Calculated properties

Task: estimate the MACE-MPA-0 (machine-learned potential) result for MnCo₆Pt (P4/mmm) ((100) plane strained biaxially by -0.75%).
Answer: energy difference ΔE with respect to the unstrained lattice 1.013 meV/atom and avg. in-plane stress (+ = tension) -1.867 GPa

Task: estimate the PET-OMAD-S (machine-learned potential) result for a two-dimensional (2D) nanosheet of WSe₂ (uniaxial strain ε_yy = +3%, y in-plane and ⊥ shortest lattice vector).
Answer: energy difference ΔE with respect to the unstrained lattice 9.836 meV/atom and uniaxial membrane stress (negative in compression) 3.179 N/m

Q: What does r2SCAN give for SnGeSe₂ (R3̄m) (+1% (0001) biaxial strain, out-of-plane dimension fixed)?
A: The energy difference ΔE with respect to the unstrained lattice is 1.969 meV/atom and the avg. in-plane stress (+ = tension) is 1.254 GPa.

Task: estimate the CHGNet 0.3.0 (machine-learned potential) result for LiMg6GaO8 (P4/mmm) (+2% uniaxial strain along [110]).
Answer: energy difference ΔE with respect to the unstrained lattice 2.159 meV/atom and uniaxial stress (+ tensile, − compressive) 3.643 GPa

Task: estimate the PBE result for SrY₂Si₂ (P4mm) (-2% uniaxial strain parallel to [001]).
Answer: energy difference ΔE with respect to the unstrained lattice 0.871 meV/atom and uniaxial stress (+ tensile, − compressive) -0.328 GPa

Q: What does PET-OMat-S (machine-learned potential) give for Cs₂Au₂Br₅Cl (Fmm2) ((001) plane strained biaxially by +1.5%)?
A: The energy difference ΔE with respect to the unstrained lattice is 1.157 meV/atom and the avg. in-plane stress (+ = tension) is 0.309 GPa.

Task: estimate the MEAM (force field) result for Cu3Au-type PdCu₃ ((111) plane strained biaxially by +1%).
Answer: energy difference ΔE with respect to the unstrained lattice 2.030 meV/atom and avg. in-plane stress (+ = tension) 2.613 GPa

Task: estimate the PBE result for ZrCoBi (F-43m) (-1% uniaxial strain along [001]).
Answer: energy difference ΔE with respect to the unstrained lattice 1.366 meV/atom and uniaxial stress (+ tensile, − compressive) -2.174 GPa

Q: What does PET-MAD-S 1.6 (machine-learned potential) give for AlGaP₂ (P3m1) ((0001) plane strained biaxially by +1%)?
A: The energy difference ΔE with respect to the unstrained lattice is 2.372 meV/atom and the avg. in-plane stress (+ = tension) is 1.835 GPa.

Task: estimate the r2SCAN result for BaPbZr2O6 (Pmm2) (+1% biaxial strain in the (001) plane).
Answer: energy difference ΔE with respect to the unstrained lattice 2.348 meV/atom and avg. in-plane stress (+ = tension) 2.797 GPa

Q: What does PBE give for CdZnO₂ (P3m1) ((0001) plane strained biaxially by -0.75%)?
A: The energy difference ΔE with respect to the unstrained lattice is 0.858 meV/atom and the avg. in-plane stress (+ = tension) is -1.159 GPa.

Q: What does WC give for a two-dimensional (2D) nanosheet of CdBrI (in-plane ε_xx = ε_yy = +0.8%)?
A: The energy difference ΔE with respect to the unstrained lattice is 0.732 meV/atom and the average in-plane stress (tensile positive) is 0.289 N/m.

Task: estimate the PET-OMat-S (machine-learned potential) result for SnWO₅ (Pmn2₁) ((010) plane strained biaxially by -3%) (remark: doubtful).
Answer: energy difference ΔE with respect to the unstrained lattice 33.00 meV/atom and avg. in-plane stress (+ = tension) -12.73 GPa

Q: What does PBE+D3(BJ) give for beta-GaSe (P63/mmc) (+2.4% biaxial strain in the (0001) plane)?
A: The energy difference ΔE with respect to the unstrained lattice is 8.669 meV/atom and the avg. in-plane stress (+ = tension) is 2.387 GPa.

Task: estimate the GFN1-xTB (tight binding) result for tsumoite (BiTe) (+2.4% (0001) biaxial strain, out-of-plane dimension fixed).
Answer: energy difference ΔE with respect to the unstrained lattice 14.95 meV/atom and avg. in-plane stress (+ = tension) 2.925 GPa

Q: What does PBEsol give for Na₂HCl (R3̄m) (-2.4% (0001) biaxial strain, out-of-plane dimension fixed)?
A: The energy difference ΔE with respect to the unstrained lattice is 4.228 meV/atom and the avg. in-plane stress (+ = tension) is -1.531 GPa.

Task: estimate the EAM (force field) result for TiW (Cmmm) (+1.6% (010) biaxial strain, out-of-plane dimension fixed).
Answer: energy difference ΔE with respect to the unstrained lattice 11.54 meV/atom and avg. in-plane stress (+ = tension) 6.667 GPa

Task: estimate the PET-OMat-S (machine-learned potential) result for Ni₄GeSi₃ (Pm) (sheared by +0.75% between the [100] and [001] axes).
Answer: energy difference ΔE with respect to the unstrained lattice 0.272 meV/atom and shear component of the stress tensor 0.910 GPa

Task: estimate the PBE result for TaNbO₅ (Pm) ((010) plane strained biaxially by -1.2%).
Answer: energy difference ΔE with respect to the unstrained lattice 7.208 meV/atom and avg. in-plane stress (+ = tension) -6.680 GPa

Q: What does PET-OMat-S (machine-learned potential) give for Zn₂SSe (P3m1) (+0.75% uniaxial strain parallel to [112̄0])?
A: The energy difference ΔE with respect to the unstrained lattice is 0.319 meV/atom and the uniaxial stress (+ tensile, − compressive) is 0.605 GPa.

Q: What does rev-vdW-DF2 give for HfSSe (P3m1) (+0.75% uniaxial strain parallel to [11̄00])?
A: The energy difference ΔE with respect to the unstrained lattice is 0.527 meV/atom and the uniaxial stress (+ tensile, − compressive) is 0.970 GPa.

Q: What does rigid-ion Morse (force field) give for Mg₆ZnO₇ (R3̄m) ((101̄0) plane strained biaxially by -0.75%)?
A: The energy difference ΔE with respect to the unstrained lattice is 1.173 meV/atom and the avg. in-plane stress (+ = tension) is -2.681 GPa.

Q: What does PBE+D3(BJ) give for AgInBi (Imm2) (+2% uniaxial strain parallel to [010]) (remark: doubtful)?
A: The energy difference ΔE with respect to the unstrained lattice is 0.855 meV/atom.

Q: What does PBEsol give for In₃NAs₂ (Imm2) ((001) plane strained biaxially by +1%)?
A: The energy difference ΔE with respect to the unstrained lattice is 1.026 meV/atom and the avg. in-plane stress (+ = tension) is 0.777 GPa.